Computed values

compound  space group  measured  method  calculated band gap [eV]
rock-salt LiCl  -  band gap 9.5 eV (rock-salt, approximate)  HSE06 hybrid DFT  7.98
C5 Si4 Sn1  P3m1, No. 156  -  HSE06@PBE  1.73